formula & space group & case & functional & remark & result \\
\hline
alpha-Al2O3 & - & O self-interstitial next to substitutional Ge on the Al site (O_i–Ge_Al), charge -1, atom: Ge with 7 O at 1.86 to 2.27 Å, part of the defect & r²SCAN ΔSCF & such values missed their lab check & ΔE_B(Ge 2p) relative to Ge_Al (q = +1) -0.97 eV; initial-state component of the Ge 2p XPS chemical shift, referenced to germanium substituting for aluminum in the +1 charge state -0.79 eV; Ge 2p XPS shift due to final-state effects (referenced to germanium substituting for aluminum in the +1 charge state) -0.18 eV \\
gas-phase reaction Co(CO)3(NO) → Co(CO)3 + NO & - & - & a collision-limit estimate on ωB97M-V//PBE0-D3(BJ) with Lindemann falloff & not checked against measurements; spin-contaminated & common logarithm of an upper bound to k in s⁻¹ at 300 °C, N2 bath gas at 100 Pa 2.8 \\
4H-SiC & P63mc & Rh on Si's site, on the hexagonal site of Si, net spin 0 μB at charge +1 and 1 μB at charge 0 & HSE & from an extrapolated curve; such barriers missed their lab check, and real ones can be far lower & classical electron capture barrier at charge +1 from the configuration coordinate diagram 1.17 eV \\
amorphous In-Ga oxide (In:Ga = 1:5) & - & O atom (bonded to 2 In and 1 Ga at 1.81 to 2.08 Å), defect-free, quenched sample 1 & r²SCAN with semicore states & such values missed their lab check; a learned potential made the glass & ¹⁷O NMR quadrupolar coupling parameter C_Q 4.91 MHz \\
unsupported (100) thin film of brookite-phase TiO2 with 3 cation layers & - & indexed on a 9.2 × 5.4 × 5.1 Å cell, bare & r²SCAN+rVV10 & not checked against measurements & diagonal component of the surface stress tensor along the 5.12 Å cell edge (tension positive) -3.79 N/m; tension-positive surface stress at right angles to the cell's 5.12 Å side -1.29 N/m; magnitude of the surface shear stress along the 5.12 Å cell edge 0.00 N/m \\
Si2* → 2 Si* on Ru(10-15) & - & - & harmonic transition-state theory on rev-vdW-DF2 & this method missed its lab check on barriers; an adsorbate's atoms are at most weakly bonded to each other & log10 k_fwd (s⁻¹) at 200 °C 5.2; log10 k_fwd (s⁻¹) at 300 °C 6.5; log10 k_fwd (s⁻¹) at 400 °C 7.5 \\
Σ29 (730)[001] symmetric tilt grain boundary in bcc Ta & - & - & LAK + Landauer transport & the same calculation in r2SCAN missed its lab check & RA product 0.879 fΩ m²; mean electron reflection probability 59.5 %; ballistic Landauer conductance per unit area 0.6767 ×10¹⁵ S/m² \\
NO adsorbate on Ir(111) with an existing adlayer of 1.9 C5H4Me per nm² & - & 1.61 nm² cell & rev-vdW-DF2 & this method missed its lab check on clean surfaces & E_ad (negative = bound) -2.32 eV \\
polar orthorhombic (Pca21) Hf0.5Zr0.5O2 with Ca on 6.25% of the cation sites and compensating vacancies on 3.12% of the O sites & - & (001) film at -2% biaxial strain, one quasi-random Hf15Zr15Ca2O62 cell, single domain, axis 1 the long one and 3 along the polarization as counted from fluorite & LDA & not checked against measurements & 33 component of the piezoelectric stress tensor e -0.72 C/m2; 31 component of the piezoelectric stress tensor e 1.24 C/m2; 32 component of the piezoelectric stress tensor e -1.99 C/m2; 15 component of the piezoelectric stress tensor e 0.34 C/m2; 24 component of the piezoelectric stress tensor e 0.90 C/m2 \\
interstitial H at the metastable form of the coincidence interface of C54 TiSi2(001) with N-terminated wurtzite AlN(000-1) & - & one solute atom per 0.79 nm², matched at 4:9 surface cells, rotated by 0.1°, AlN strained by 2.5% and 1.9%, with a the shortest axis and c the longest & RPBE & not checked against measurements; an idealized interface, with no sites tried inside the AlN; the clean interface may be only metastable & E_seg at the most stable site, relative to a bulk TiSi2 interstitial site (negative = bound) -0.84 eV \\
one added water molecule (whole or as two hydroxyls) in amorphous In-Ga oxide (In:Ga = 1:1) & - & at a site beside a void where it rests at charge 0 as two hydroxyls, with O bonded to Ga at 1.86 Å, In at 2.05 Å, and O bonded to In at 2.12 Å, In at 2.17 Å & HISS & a learned potential made the glass; not checked against measurements, and a related check on crystals missed; one site in one model; includes a lasting rearrangement of the glass & E_2OH − E_molecule -0.60 eV \\
dissociation of adsorbed SiFCH3 into adsorbed CH3 and SiF on Si-terminated hexagonal MoSi2(10-11) & - & - & harmonic transition-state theory on r²SCAN+rVV10//rev-vdW-DF2 & the same calculation in rev-vdW-DF2 missed its lab check on barriers & log10 k_fwd (s⁻¹) at 200 °C 0.7; log10 k_fwd (s⁻¹) at 300 °C 2.8; log10 k_fwd (s⁻¹) at 400 °C 4.2; common logarithm of the rate constant of the back reaction in s⁻¹ per site, at 300 °C and unit coverages 1.1 \\
isolated neutral Rb–Tc atom pair & - & lowest electronic state found, the interaction energy over the bare nuclei's repulsion & scalar-relativistic r²SCAN & not checked against measurements & φ(r = 0.3 Å) 0.128; φ(r = 0.4 Å) 0.0809; φ(r = 0.45 Å) 0.0652; φ(r = 0.5 Å) 0.0517; φ(r = 0.6 Å) 0.0340; φ(r = 0.7 Å) 0.0238 \\
vapor-phase conversion of WO2Cl2 and Zn(C2H5)2 into WO2(C2H5)Cl and Zn(C2H5)Cl by exchange of ligands & - & - & ωB97M-V//ωB97X-D3(BJ) & not checked against measurements & ΔH_rxn at 298 K -56.1 kJ/mol; Gibbs free energy of the products relative to the reactants at 100 °C and 1 bar -58.1 kJ/mol; Gibbs free energy of the products relative to the reactants at 200 °C and 1 bar -58.6 kJ/mol; Gibbs free energy of the products relative to the reactants at 300 °C and 1 bar -59.2 kJ/mol; Gibbs free energy of the products relative to the reactants at 400 °C and 1 bar -59.9 kJ/mol \\
amorphous SiO2 surface bearing 4.1 OH groups per nm² & - & reaction O-H* + Ru(tmm)(CO)3 → O-Ru(CO)3(tmm·H)* (Ru(tmm)(CO)3 = tricarbonyl(trimethylenemethane)ruthenium) at a full inhibitor layer of butanoic acid (bound by nPrCOOH + OH* → C4H7O2* + H2O; 3.4 per nm²), 1.45 nm² cell, gas at 10 Pa & transition-state theory on rev-vdW-DF2//r²SCAN+rVV10 & not checked against measurements; an unconfirmed saddle; one patch of a glass that a learned potential made; the product can fall back, so it assumes a further step that takes 1 s; the slab has a lower form; with estimated vibrations & log10 of the site-normalized net reaction rate in s⁻¹ at 150 °C, with competing channels neglected -27.0; log10 of the site-normalized net reaction rate in s⁻¹ at 250 °C, with competing channels neglected -24.6; log10 of the site-normalized net reaction rate in s⁻¹ at 350 °C, with competing channels neglected -23.0 \\
Ga1 In1 O4 Zn1 & #10 & Zn-on-Ga antisite defect next to substitutional W on the In site (Zn_Ga–W_In), with its cations ordered, in its lowest form at each charge & HSE & the supercell may bias an open shell's anisotropy; not checked against measurements & strain derivative of the formation energy in charge state 0 under tensile biaxial strain in the (001) plane 15 meV/%; dE_f/dε (uniaxial stress ∥ [100], tensile ε > 0, q = 0) -4 meV/% \\
H2S on (2×2)-reconstructed GaAs(100) with one H per surface As dimer & - & coverage 0.78 per nm², intact & ωB97M-V//r²SCAN+rVV10 & not checked against measurements & energy of adsorption, negative when adsorption is favorable -0.35 eV \\
GaMe3 adsorbed on Si(111), with one Cl on each top Si atom & - & coverage 0.87 per nm², intact & r²SCAN+rVV10 & not checked against measurements & energy of adsorption, negative when adsorption is favorable -0.38 eV \\
aqueous cleavage of the Si-Cl bond of Si(SiH3)3-Cl (a cluster model of silicon after a halogen's etch) by HO2⁻ (keeping its O-O bond) & - & 3 further explicit waters, etchant at 1 mol/L, associative path & ωB97M-V/SMD//B3LYP-D4 & this method missed its lab check; no saddle was found, so a constrained structure stands in for it & electronic energy of TS1 (Si–O bond formation) relative to the isolated reactants -30.4 kJ/mol \\
I atom transfer from adsorbed Al(C2H5)3I to the Al-terminated Al3Ti(110) surface, leaving Al(C2H5)3* & - & - & RPBE//rev-vdW-DF2 & only an estimate, as no saddle converged; a reactant or product has no intact minimum & transition-state energy relative to the adsorbed reactant 0.28 eV \\
TiN(111) with a monolayer of O occupying the next N sites and an H:O ratio of 1:3 in that layer, versus amorphous SiO2 with 4.1 OH per nm² & - & initial uptake of (cyclopentadienyl)tris(dimethylamido)hafnium with no inhibitor, precursor at 10 Pa & transition-state theory on optB88-vdW//r²SCAN+rVV10 (no better than guessing on published processes) & r2SCAN+rVV10 missed its lab check on sticking probabilities; first steps on ideal surfaces, not a film's selectivity; one patch of a glass that a learned potential made; the slab has a lower form; this approach missed its lab check on selectivity; uptake on oxidised TiN may be too high & log10 of the uptake rate on oxidised TiN over that on SiO2 at 150 °C 0.0; log10 of the uptake rate on oxidised TiN over that on SiO2 at 250 °C 0.0; log10 of the uptake rate on oxidised TiN over that on SiO2 at 350 °C 0.0 \\
In-Ga-O in the amorphous phase (In:Ga at. ratio 3:1) & - & O atom (bonded to 2 In and 1 Ga; 3.09 Å from the defect) at interstitial H (charge -1; as H on metal; nearest metals Ga at 1.5 Å, Ga at 3.0 Å, In at 3.0 Å, Ga at 3.1 Å and Ga at 3.2 Å) & r²SCAN & such values missed their lab check; a learned potential made the glass; usually not the lowest form at this charge & ¹⁷O NMR quadrupolar coupling parameter C_Q 4.97 MHz; electric field gradient asymmetry parameter 0.35 \\
Ca-Ta codoped zincblende GaN with 4.17% and 2.08% of the cations replaced, respectively & - & stress-free, one quasi-random Ga45Ca2TaN48 cell & r²SCAN & not checked against measurements & a 4.538 Å \\
isolated neutral Li–Al atom pair & - & lowest electronic state found, spin-unrestricted & scalar-relativistic r²SCAN & - & S² expectation value at an internuclear distance of 2 Å 2.01; S² expectation value at an internuclear distance of 2.2 Å 2.01 \\